Crystal; Case; Method; Remark; Electronic adsorption energy ΔE_ads, exothermic negative [eV]
dicobalt hexacarbonyl tert-butylacetylene adsorbed on α-cristobalite SiO2(101) with 2.4 OSiMe3 and 2.4 OH per nm²; coverage 0.61 per nm², intact; rev-vdW-DF2//r2SCAN+rVV10; "not checked against measurements; one of several forms of this termination"; -0.55